DFT results

r2SCAN+rVV10 gives Zn on the Ga site (ZnGa) (next to 3 As and 1 P) in monoclinic ordered In0.75Ga0.25P0.125As0.875 (Pm) (1 in 4) a calculated largest gap near E_F of 0.399 eV and a calculated E_gap (HOMO-LUMO) of 0.000 eV.
DFT (PBE) gives the (110) surface of Ru (Fm-3m) (5.4 Å film) a workfunction of 4.60 eV. When Ru (hcp, P63/mmc) is measured, the work function is 4.52 eV (photoelectric).
MS2 predicts that a neutral Al vacancy (VAl) (4-fold site) in rhombohedral Al2CTe (R3m) (28-atom cell, from the pure elements) (remark: doubtful: it includes the strain energy of another functional's geometry) has a formation enthalpy of 1.90 eV.
PBE+D3 gives a sheet of BiSbSTe2 (R3m) (1 layer) a m_e* of 0.10 m_e.
DFT (PBE) predicts that rhombohedral AgPd3Zn4 (R-3m) has a cell volume per atom of 15.1 Å³ per atom.
LAK gives a 2D form of rhombohedral GeSb2Te4 (R3m) (1 layer) (remark: doubtful) an E_vac − E_CBM of 4.02 eV.
DFT (PBE) predicts that the (010) surface of beta-TaNO (P21/c) (7.6 Å film) has a calculated band gap of 0.69 eV. Experiment gives bulk TaNO (P21/c) a band gap of 2.5 eV (approximate value).
DFT-LDA gives a 2D form of NbWTe3S an electronic DOS in a window of about ±0.4 eV centered on the Fermi energy of 0.641 states/eV per atom.
PBE+rVV10L gives P substituting for Se in HfSe2 (P-3m1) (under -1% of biaxial strain in the (0001) plane, 25% P) a calculated E_gap (HOMO-LUMO) of 0.000 eV.
HSE06@PBE predicts that a (111)-oriented slab of Na2S (about 11 Å thick) has a calculated smallest direct gap of 3.367 eV.
optB88-vdW predicts that the (001) surface of FeNi2 (P2/m) (6.0 Å film) has a net spin moment of 1.39 μ_B/atom.
AM05 predicts that a neutral Cu interstitial in ScInO3 (R3c) (40-atom cell) has a calculated largest gap near E_F of 1.391 eV and a calculated E_gap (HOMO-LUMO) of 0.000 eV.
DFT (PBEsol) predicts that a (11-20) slab of trigonal ordered Sc0.5Al0.5N (P3m1) (6.7 Å film) has a specific surface energy of 1.59 J/m2.
PET-MAD-S 1.6 (machine-learned potential) predicts that a (100) slab of tetragonal YNi2B2C (I4/mmm) (3.5 Å film) has a specific surface energy of 2.25 J/m2.
AM05 gives C substituting for N (next to 3 Al and 1 Ga) in GaAlN2 (P3m1) (1 in 18) a net magnetic moment of the simulation cell (spin only) of 0.997 μ_B and a maximum atom-resolved spin moment of 0.342 μ_B.
vdW-DF2 predicts that Si on the P site (SiP) in monoclinic SbPO4 (P21/m) (1 in 4) (remark: doubtful: it includes the strain energy of another functional's geometry) has a substitution energy E_sub of 0.19 eV.